Computed values

Au3F8 in P21/c, No. 14 / r²SCAN+rVV10 / electron mass within layers 5.2 m_e / electron density of states mass 6.3 m_e / effective density of conduction states at 300 K 4e+20 per cm³ / distance to the next conduction band of its spin 0.00 eV / distance to the conduction bottom of the other spin 0.68 eV / hole mass 21 m_e
Zn2(O2)F4 in C2/m, No. 12 / r²SCAN+rVV10 / electron mass within layers 4.8 m_e / electron density of states mass 7.7 m_e / effective density of conduction states at 300 K 5.3e+20 per cm³ / distance to the next conduction band of its spin 0.25 eV / hole mass 14 m_e / hole mass within layers 9.0 m_e
PdGeO4 in C2/m, No. 12 / r²SCAN+rVV10 / electron mass within layers 0.71 m_e / electron density of states mass 2.8 m_e / effective density of conduction states at 300 K 1.2e+20 per cm³ / distance to the next conduction band 0.83 eV / hole mass 2.3 m_e / hole mass within layers 2.1 m_e
PoCl3F in C2/m, No. 12 / r²SCAN+rVV10 / electron mass within layers 0.87 m_e / electron density of states mass 1.9 m_e / effective density of conduction states at 300 K 6.3e+19 per cm³ / distance to the next conduction band 0.85 eV / hole mass 4.2 m_e / hole mass within layers 2.8 m_e
molybdite (molybdenum(VI) oxide) / r²SCAN+rVV10 / electron mass within layers 0.73 m_e / electron density of states mass 2.6 m_e / effective density of conduction states at 300 K 1.1e+20 per cm³ / distance to the next conduction band 0.00 eV / hole mass 1.7 m_e / hole mass within layers 1.2 m_e
Np2VCl8 in C2/m, No. 12 / r²SCAN+U+rVV10 / electron mass within layers 30 m_e / electron density of states mass 20 m_e / effective density of conduction states at 300 K 2.2e+21 per cm³ / distance to the next conduction band of its spin 0.00 eV / distance to the conduction bottom of the other spin 0.77 eV / hole mass 8.3 m_e
SiSe2 (silicon diselenide) in Cmc21, No. 36 / r²SCAN+rVV10 / electron mass within layers 0.24 m_e / electron density of states mass 0.59 m_e / effective density of conduction states at 300 K 1.1e+19 per cm³ / distance to the next conduction band 0.00 eV / hole mass 0.75 m_e / hole mass within layers 0.50 m_e
MgWO4 in C2/c / r²SCAN+rVV10 / electron mass within layers 1.9 m_e / electron density of states mass 2.3 m_e / effective density of conduction states at 300 K 8.8e+19 per cm³ / distance to the next conduction band 0.41 eV / hole mass 2.2 m_e / hole mass within layers 1.5 m_e
K(NH3)2Br in C2/c, No. 15 / r²SCAN+rVV10 / electron mass within layers 0.43 m_e / electron density of states mass 0.43 m_e / effective density of conduction states at 300 K 7.1e+18 per cm³ / distance to the next conduction band 2.44 eV / hole mass 5.8 m_e / hole mass within layers 8.4 m_e